Calculated properties

compound	symmetry	theory	remark	formation enthalpy [eV per atom]
orthorhombic Ta₂Pt₂SiGe	Pmn2₁	LAK	doubtful: it includes the strain energy of another functional's geometry	-0.56
Ni2Pd2Au3In2	Cm	AM05	doubtful: it includes the strain energy of another functional's geometry	-0.20
rhombohedral AuCuSn₂	R3̄	PET-MAD-S 1.6 (machine-learned potential)	-	-0.05
trigonal BaMgAg₂In₂	P3̄m1	PET-OMat-S (machine-learned potential)	-	-0.30
orthorhombic Co₈Fe₃Ru₃Ni₂	Fmm2	SOGGA	doubtful: it includes the strain energy of another functional's geometry	0.10
Mn2Fe2NiPd2	I4mm	HSE06	doubtful: it includes the strain energy of another functional's geometry	0.15
monoclinic Au₂CuSn₄	C2/m	PET-OMAD-S (machine-learned potential)	-	-0.13
monoclinic Ti₂NiP	P2₁/m	r2SCAN+rVV10	doubtful: it includes the strain energy of another functional's geometry	-0.96